DFT results

Task: estimate the PBEsol ΔSCF on r²SCAN+rVV10 geometries result for a surface Ru atom (bonded to 9 Ru, and to C of the adsorbate; 0.1 Å above the adsorbate-free surface's top heavy atom) beside the adsorbed product of the step Ni(CO)4 → Ni(CO)3* + CO* on adsorbate-free Ru (0001) facet (0.99 nm⁻² coverage) (remark: its lab check passed, but had no case like this; the product may have lower forms).
Answer: Ru 3d5/2 core-electron binding energy (CEBE) from EF on a scale anchored to one measured line 279.90 eV and ΔEB(Ru 3d5/2) relative to the substrate line -0.10 eV